{"compound": "Rb₂KZrOF₅", "space_group": "I4mm", "method": "DFT (r2SCAN)", "c-axis hole effective mass [m_e]": 1.4}